DFT results

Crystal & Space group & Method & me* [mₑ] \\
\hline
MnTl2TeO6 & P-31c, No. 163 & r2SCAN+U+rVV10 & 1.50 \\
Cr3Sb(PO4)6 & P1 & r2SCAN+U & 19.00 \\
SnHfO3 & R-3, No. 148 & r2SCAN+rVV10 & 1.10 \\
MnNdAsO & P4/nmm, No. 129 & r2SCAN & 3.50 \\
NaTaOCl4 & C2 & r2SCAN+rVV10 & 1.50 \\
La3CeO4Cl4 & Pmm2 & r2SCAN+U & 2.00 \\
CdBiS2Cl & Pnma, No. 62 & r2SCAN & 0.42 \\
Y2CaTe4 & P2/m, No. 10 & r2SCAN+rVV10 & 0.38 \\
Cs3As2F9 & P-3m1 & r2SCAN & 1.20 \\
Cu2Co(AsO4)2 & P-1 & r2SCAN+U & 9.70 \\
HfSe3 & Cmcm, No. 63 & r2SCAN+rVV10 & 0.35 \\
PdEu2RaO5 & P4/mbm, No. 127 & r2SCAN & 12.00 \\